DFT results

At the r²SCAN level, MgTiAs2O6 (space group #156) shows a formation enthalpy of -2.16 eV per atom.
According to GGA-PBEsol, NiZnGa4 (space group #123) has a formation enthalpy of -0.15 eV per atom.
According to r²SCAN, technetium (space group #194) has a formation enthalpy of 0.00 eV per atom.
At the r²SCAN+rVV10 level, MgGaSiAs3 (space group #17) shows a formation enthalpy of -0.40 eV per atom.